Simulation summary

HSE06 predicts that Tl2Ga2SeTe3 (Fmm2) has a theoretical band gap of 0.73 eV.
PBEsol gives a free-standing 2D crystal of Mo₂ReS₅Se (+2% uniaxial strain along the shortest lattice vector) a lattice constant a of 3.206 Å, a lattice constant b of 16.59 Å, a mean distance to the nearest neighbour of 2.386 Å, a height between the outermost atoms of 3.215 Å, a shortest distance from Re to its first shell of neighbours of 2.344 Å and a longest distance from Re to its first shell of neighbours of 2.525 Å.